Compound; Space group; Method; Enthalpy of formation [eV per atom]; lab value
SrNb3O6; P-6; r²SCAN; -2.80; -
NaLi₅Cu₄Be₅Sn₄SiS₂₀; I4̄; r2SCANh; -0.93; -
Cu₃O₄; P1̄; r²SCAN; -0.60; -
Sc2S3; Cm; r2SCAN+rVV10; -2.17; Sc2S3 (Fddd): formation enthalpy = -1171.5 kJ/mol (298 K)
Pd₆GaO₈; Fm3̄m; r²SCAN; -0.78; -
Ba3Sb2O; Pbam; r2SCAN+rVV10; -1.79; -
Cd(OH)F; P63mc; r2SCAN+rVV10; -1.67; -
In15IrV15SbO64; P1; r²SCAN; -2.16; -
HfAs₂O₇; P2₁; r²SCAN; -2.06; -
Na3BiO4; P2/c; r2SCAN+rVV10; -1.57; formation enthalpy = -288 kcal/mol (298 K)
RaCa₇W₈O₃₂; P1; r2SCANh; -2.83; -
BaPtIn₂; Cmcm; r²SCAN; -0.78; -